Q: What does DFT-PBEsol give for a neutral missing Cr atom in CrNiN2 [I-42d] (periodic cell with 32 atoms)?
A: The mean outward shift of the defect site's first shell of neighbours is 0.160 Å and the largest shift of a host atom is 0.180 Å.

Q: What does DFT-r2SCAN give for Cd substituting for Sn in L12 Pt3Sn [Pm-3m] (1 in 8)?
A: The lattice constant a is 4.021 Å, the mean distance from the doped site to its 12 nearest neighbours is 2.851 Å and the change in volume per atom is -0.307 %.

Task: estimate the mBJ result for InGa5Se5S [Cm].
Answer: hole mass (harmonic mean over directions) 0.438 m_e

Q: What does DFT-r2SCAN give for MnPtFe10 [P1]?
A: The density of states within about 0.4 eV of the Fermi level is 0.922 states/eV per atom, the spin polarisation near the Fermi level is -61.20 % and the largest spin moment on one atom is 3.115 μB.